Relaxed structures from a DFT study of a free-standing (110) film of 4 cation layers cut from α-PbO2-type (Pbcn) SnO2; indexed on a 4.7 × 5.7 × 5.2 Å cell, with 2 HF taken up on each face per 39 Å² cell

They can include metastable forms, forms that only their symmetry keeps from distorting, and reference structures, such as a clean host or a free molecule. Many lattices were held, and may come from another functional. Learned potentials proposed many of the starting structures, and made any amorphous part.

A film (4 F, 4 H, 32 O and 16 Sn atoms), relaxed in r2SCAN+rVV10:
56
Lattice="5.2296 0 0 0 7.4267 0 0 0 29.5" pbc="T T F"
F 3.13 1.408 6.989
F 4.708 5.122 6.987
H 2.373 2.954 7.405
H 0.239 6.668 7.405
O 2.219 3.692 8.035
O 0.393 7.406 8.035
Sn 3.909 0.897 8.695
Sn 3.933 4.611 8.695
O 4.83 2.719 8.826
O 3.012 6.432 8.826
O 2.184 1.334 9.733
O 0.429 5.047 9.732
Sn 1.3 3.15 9.882
Sn 1.313 6.863 9.882
O 4.825 0.396 10.516
O 3.018 4.109 10.516
O 0.408 2.96 11.699
O 2.206 6.673 11.699
Sn 3.924 0.199 12.327
Sn 3.921 3.913 12.327
O 3.025 2.014 12.475
O 4.82 5.728 12.475
O 0.411 0.63 13.382
O 2.205 4.343 13.382
Sn 1.307 2.446 13.531
Sn 1.309 6.159 13.531
O 4.82 3.401 14.159
O 3.026 7.114 14.159
O 2.205 2.25 15.342
O 0.412 5.963 15.342
Sn 3.922 3.204 15.969
Sn 3.925 6.918 15.969
O 4.821 1.307 16.118
O 3.027 5.02 16.118
O 0.411 3.636 17.025
O 2.207 7.349 17.025
Sn 1.308 1.738 17.173
Sn 1.311 5.451 17.173
O 3.025 2.691 17.801
O 4.823 6.404 17.801
O 0.406 1.541 18.984
O 2.213 5.255 18.984
Sn 3.919 2.501 19.617
Sn 3.931 6.214 19.618
O 3.047 0.603 19.767
O 4.803 4.317 19.768
O 2.219 2.932 20.674
O 0.401 6.645 20.674
Sn 1.322 1.04 20.805
Sn 1.299 4.753 20.805
O 4.838 1.958 21.465
O 3.012 5.672 21.465
H 4.992 2.696 22.095
H 2.858 6.41 22.095
F 2.101 0.529 22.511
F 0.524 4.242 22.513

A film (4 F, 4 H, 32 O and 16 Sn atoms), relaxed in r2SCAN+rVV10:
56
Lattice="5.2296 0 0 0 7.4267 0 0 0 29.7" pbc="T T F"
F 3.273 1.17 7.014
F 4.824 5.043 7.175
H 1.755 3.857 7.443
H 0.292 6.714 7.538
O 2.271 3.634 8.229
O 0.417 7.413 8.208
Sn 3.902 0.918 8.803
Sn 3.944 4.627 8.874
O 4.835 2.735 8.97
O 3.017 6.428 8.978
O 2.196 1.339 9.883
O 0.434 5.049 9.915
Sn 1.315 6.873 10.04
Sn 1.293 3.14 10.057
O 4.819 0.406 10.656
O 3.024 4.086 10.674
O 0.403 2.951 11.869
O 2.207 6.671 11.855
Sn 3.925 0.2 12.471
Sn 3.918 3.909 12.493
O 3.02 2.012 12.639
O 4.818 5.725 12.632
O 0.407 0.627 13.539
O 2.199 4.341 13.542
Sn 1.304 2.441 13.699
Sn 1.307 6.16 13.69
O 4.816 3.397 14.325
O 3.027 7.111 14.314
O 2.203 2.244 15.508
O 0.41 5.959 15.502
Sn 3.92 3.198 16.136
Sn 3.921 6.912 16.127
O 4.818 1.301 16.282
O 3.023 5.014 16.28
O 0.408 3.63 17.192
O 2.205 7.343 17.189
Sn 1.304 1.731 17.341
Sn 1.307 5.446 17.337
O 3.022 2.683 17.968
O 4.818 6.397 17.963
O 2.207 5.247 19.15
O 0.402 1.533 19.152
Sn 3.914 2.492 19.786
Sn 3.927 6.206 19.781
O 3.042 0.595 19.936
O 4.798 4.308 19.935
O 2.214 2.923 20.842
O 0.395 6.636 20.841
Sn 1.317 1.03 20.976
Sn 1.293 4.745 20.974
O 4.833 1.95 21.633
O 3.008 5.662 21.63
H 4.986 2.686 22.265
H 2.858 6.397 22.264
F 2.091 0.521 22.686
F 0.522 4.236 22.685

A film (4 F, 4 H, 32 O and 16 Sn atoms), relaxed in r2SCAN+rVV10:
56
Lattice="5.2296 0 0 0 7.4267 0 0 0 29.6" pbc="T T F"
F 3.137 1.407 7.014
F 4.701 5.12 7.013
H 2.37 2.956 7.435
H 0.241 6.67 7.434
O 2.218 3.692 8.067
O 0.393 7.405 8.067
Sn 3.909 0.897 8.724
Sn 3.932 4.61 8.724
O 4.83 2.718 8.857
O 3.011 6.431 8.857
O 2.184 1.333 9.763
O 0.428 5.047 9.763
Sn 1.3 3.149 9.916
Sn 1.312 6.862 9.916
O 4.823 0.395 10.548
O 3.018 4.108 10.548
O 0.409 2.959 11.734
O 2.205 6.673 11.734
Sn 3.923 0.197 12.361
Sn 3.92 3.911 12.36
O 3.023 2.013 12.51
O 4.82 5.726 12.51
O 0.409 0.629 13.419
O 2.205 4.342 13.419
Sn 1.307 2.445 13.569
Sn 1.307 6.158 13.569
O 4.818 3.398 14.194
O 3.026 7.111 14.194
O 2.203 2.248 15.382
O 0.412 5.961 15.382
Sn 3.922 3.203 16.005
Sn 3.924 6.916 16.005
O 4.818 1.306 16.162
O 3.028 5.019 16.163
O 0.41 3.635 17.062
O 2.206 7.349 17.061
Sn 1.304 1.736 17.22
Sn 1.312 5.449 17.22
O 3.021 2.693 17.839
O 4.825 6.406 17.839
O 0.417 1.551 19.04
O 2.201 5.265 19.04
Sn 3.911 2.489 19.65
Sn 3.937 6.203 19.651
O 3.039 0.586 19.801
O 4.809 4.299 19.802
O 2.208 2.923 20.722
O 0.41 6.636 20.722
Sn 1.329 1.014 20.87
Sn 1.29 4.727 20.87
O 4.843 1.98 21.49
O 3.005 5.694 21.489
H 4.259 1.607 22.17
H 3.588 5.322 22.171
F 2.19 0.82 22.586
F 0.434 4.532 22.587
